First-principles data

At the HSE06 on r2SCAN+rVV10 geometries level, wurtzite Ga0.75Sc0.25N with Gd on 4.17% of the cation sites (stress-free, one quasi-random Ga34Sc12Gd2N48 cell) (remark: this method missed its lab check; 4f levels left out) shows a calculated E_gap (counting any defect levels) of 3.6 eV.